DFT results

- cobalt (Fm-3m), substitutional Ti dopant, supercell with 108 lattice sites: r2SCAN meta-GGA net Bader charge of titanium 1.32 e, shortest titanium-cobalt distance 2.54 Å, Ti off-site displacement 0.00 Å, number of nearest neighbors of the Ti atom 12, V_rel 4.5 Å3, one-third of the trace of the elastic dipole tensor 5.8 eV
- rutile (titanium dioxide), Ga-for-Ti substitution next to an Al-for-Ti substitution, net charge -2 e: r2SCAN meta-GGA q_Bader(Ti) averaged over 2 atoms 4.4 Å from the defect center 2.35 e